Compound	Symmetry	Method	Result
K2NaIrH6	Fm-3m	AK13	electron band mass 0.79 m0
tetragonal CaLiBi	I4/mmm, No. 139	WC	V/N 27.3 A^3/atom